DFT results

formula	space group	case	theory	remark	result
La3ScPt4	P4/mmm	on the lattice of Ca3ScPt4	LDA (VWN)	doubtful	DOS within ~0.2 eV of E_F 0.709 states/eV per atom
Lu3PdNi2	P4/mmm	+2% biaxial strain in the (100) plane	r2SCAN+rVV10	-	DOS within ~0.2 eV of E_F 0.597 states/eV per atom; ΔE vs. the undeformed cell 8.181 meV per atom; ⟨σ_∥⟩ (tension positive) 3.762 GPa
TiTa4Fe5	P4/mmm	-1.2% biaxial strain in the (001) plane	r2SCAN	-	DOS within ~0.2 eV of E_F 0.587 states/eV per atom; spin polarization near E_F 64.13 %; largest single-site spin moment (m_max) 1.467 μB
CdCuO2	I-42d	-	PBEsol	-	DOS within ~0.2 eV of E_F 0.533 states/eV per atom; spin polarization near E_F -41.36 %; largest single-site spin moment (m_max) 0.538 μB
HfTaS2Se2	-	isolated sheet, +4.8% biaxial strain in its plane	r2SCAN	-	DOS within ~0.2 eV of E_F 0.502 states/eV per atom; ΔE vs. the undeformed cell 49.66 meV per atom; mean in-plane 2D stress (positive = tensile) 4.121 N/m
CaYB2Se6	R-3	-	PBEsol	doubtful: the average over energy may be far from the value at the Fermi level itself, and can even change the other way	DOS within ~0.2 eV of E_F 0.683 states/eV per atom
WSn2S5Se	P3m1	-	r2SCAN+rVV10	-	DOS within ~0.2 eV of E_F 0.158 states/eV per atom
CaMgSb	I4/mmm	-1% uniaxial strain along [001]	BEEF-vdW	-	DOS within ~0.2 eV of E_F 0.234 states/eV per atom; ΔE vs. the undeformed cell 0.739 meV per atom; tension-positive uniaxial stress -0.842 GPa
MnNiSn	P63/mmc	on the lattice of MnNiGe	HISS	-	DOS within ~0.2 eV of E_F 0.211 states/eV per atom; spin polarization near E_F -32.16 %; largest single-site spin moment (m_max) 3.967 μB
Sr2Ni4CuSb3	P-4m2	-	r2SCAN	-	DOS within ~0.2 eV of E_F 0.546 states/eV per atom
WMo2Te6	C2/m	+2.4% biaxial strain in the (001) plane, other dimensions held	rVV10	doubtful: the average over energy may be far from the value at the Fermi level itself, and can even change the other way	DOS within ~0.2 eV of E_F 0.623 states/eV per atom
Co2GaGe	Fm-3m	+1.5% uniaxial strain along [111]	LDA	-	DOS within ~0.2 eV of E_F 0.672 states/eV per atom; mean Fermi velocity ⟨v_F⟩ 3.004 10⁵ m/s; spin polarization near E_F -1.68 %; largest single-site spin moment (m_max) 0.435 μB
Ni5CdP	P4/mmm	-	HSE12s+SOC	-	DOS within ~0.2 eV of E_F 0.352 states/eV per atom
Zr2CoNi3Ge3	Amm2	+1% biaxial strain in the (001) plane	r2SCAN+SOC	-	DOS within ~0.2 eV of E_F 0.650 states/eV per atom; ΔE vs. the undeformed cell 2.924 meV per atom; ⟨σ_∥⟩ (tension positive) 3.304 GPa
AgHgF5	Immm	-	PBEsol	-	DOS within ~0.2 eV of E_F 0.383 states/eV per atom
PdNiAu6	I4/mmm	-1% biaxial strain in the (001) plane	PBEsol	-	DOS within ~0.2 eV of E_F 0.511 states/eV per atom; ΔE vs. the undeformed cell 1.040 meV per atom; ⟨σ_∥⟩ (tension positive) -0.788 GPa
V2NbIr3	P4/mmm	-	HSE06	-	DOS within ~0.2 eV of E_F 0.813 states/eV per atom; isotropic shear modulus μ (Hill approximation) 121.8 GPa; E_VRH 322.1 GPa; c11 466.3 GPa; c12 195.7 GPa; c13 228.3 GPa
Y5P4S	Immm	-	r2SCAN	-	DOS within ~0.2 eV of E_F 0.176 states/eV per atom; isotropic shear modulus μ (Hill approximation) 65.20 GPa; E_VRH 158.1 GPa; Voigt-Reuss-Hill Poisson ratio ν_VRH 0.213; speed of sound (longitudinal, polycrystalline) 6.361 km/s; polycrystalline transverse sound velocity 3.842 km/s
ordered CoIr2Ga0.5Al0.5	P4/mmm	-	r2SCAN+rVV10	-	DOS within ~0.2 eV of E_F 0.391 states/eV per atom; spin polarization near E_F -27.02 %; isotropic shear modulus μ (Hill approximation) 106.3 GPa; E_VRH 281.1 GPa; c11 444.7 GPa; c12 136.5 GPa
Rh8CuNi	P4/mmm	at 8 GPa	PBEsol	-	DOS within ~0.2 eV of E_F 1.305 states/eV per atom
Mg2RhAl3	R-3m	at 20 GPa	r2SCAN	-	DOS within ~0.2 eV of E_F 0.274 states/eV per atom
W2Zr3N5	P-6m2	on the lattice of W2Mo3N5	PBEsol	-	DOS within ~0.2 eV of E_F 0.217 states/eV per atom
NaRhCl6	R-3	-	mBEEF	doubtful: the cells may be in different spin or electronic states, so their differences needn't come from the stated change	DOS within ~0.2 eV of E_F 1.016 states/eV per atom
Au4Pd4Ge	I4/mmm	-	r2SCAN	-	DOS within ~0.2 eV of E_F 0.369 states/eV per atom; isotropic shear modulus μ (Hill approximation) 30.25 GPa; E_VRH 85.05 GPa; c11 254.4 GPa; c12 104.7 GPa; c13 125.7 GPa